{"compound": "V_O–H pair near the amorphous Al2O3/1L MoS2 heterointerface", "system": "1.5 Å into the a-Al2O3 from interface 1", "method": "r2SCAN+rVV10", "remark": "one site in one model; the passivant doesn't stay bonded at the defect; includes a wider rearrangement of the stack; an unsure charge correction; its depth differs with its charge; the same calculation in HSE06 missed its lab check", "(+3/+1) charge transition level above the VBM of monolayer MoS2 [eV]": 1.58}